DFT results

According to r²SCAN+rVV10, a top Al atom (originally bonded to 6 F) carrying 2 Br (the surface has 2 F fewer) on (011̄2) surface of α-AlF₃ at its hexacoordinate site (simulation cell with a 1.92 nm² cross-section parallel to the surface) (remark: a state may be metastable) has a q_Bader(Al) of 2.59 e, a Q_Bader(ligands, total) of -1.50 e, a displacement of the Al atom toward the vacuum of -0.07 Å, a shortest aluminum–surface bond length of 1.78 Å and a number of surface atoms still bonded to the Al atom of 4.
According to r²SCAN+rVV10, a top Al atom (originally bonded to 3 F and 3 O) carrying 1 NMe3 on fluorinated α-Al2O3(0001), with 10.2 F per nm² (in a rebuilt form of the surface, 1.37 nm² cell) (remark: a state may be metastable; the surface has many rebuilt forms, and lower ones may exist) has a q_Bader(Al) of 2.59 e, a Q_Bader(ligands, total) of 0.08 e, a displacement of the Al atom toward the vacuum of 0.15 Å, a shortest aluminum–surface bond length of 1.79 Å and a number of surface atoms still bonded to the Al atom of 5.